Simulation summary

r²SCAN+rVV10 gives a neutral In-on-Sb antisite in In3GaAs3Sb (space group R3m) (32-atom cell) a computed gap between filled and empty levels of 0.000 eV.
r²SCAN+D3(BJ)-ATM gives substitutional Sc on the Ti site (site 2 of 2) in lanthanum titanium oxide (La4Ti3O12) (space group R-3) (1 in 6) a net spin moment of the cell of 0.996 μB and a largest spin moment on one atom of 0.241 μB.
DFT-r2SCAN predicts that substitutional Pb on the Ga site in InGaAsSb (space group P-4m2) (25% Pb) has a computed gap between filled and empty levels of 0.000 eV.
DFT-r2SCAN gives YSc2Al intermetallic (space group P4mm) a density of states within about 0.4 eV of the Fermi level of 1.122 states/eV per atom.
DFT-PBEsol predicts that neutral H at an interstitial site in molybdenum gallium oxide (MoGaO4) (space group I4_1md) (36-atom cell, from the pure elements) has a defect formation energy of -0.2 eV.
DFT-HSE06 gives the (11-20) surface of CoAg3Cu2 intermetallic (space group P3m1) (5.4 Å film) a net moment of 0.3 μB per atom.
MS-PBEl predicts that cesium hexabromouranate(IV) (Cs2UBr6) (space group Fm-3m) (remark: doubtful) has a density of states within about 0.4 eV of the Fermi level of 0.902 states/eV per atom and a spin polarisation near the Fermi level of 99.82 %.
MACE-MPA-0 (machine-learned potential) predicts that the (10-11) surface of hafnium nickel silicide (HfNiSi) (space group R-3m) (3.5 Å film) has a surface energy of 1.6 J/m².